At the r2SCAN on HSE06 geometries level, a Li dopant on a Mg site complexed with a Mg vacancy in magnesium monoxide (charge state 0, total spin 1/2, approximate point group C2v) shows a spin population summed over all Li atoms of 0.01 electrons, a spin population summed over all Mg atoms of -0.01 electrons and a spin population summed over all O atoms of 1.00 electrons.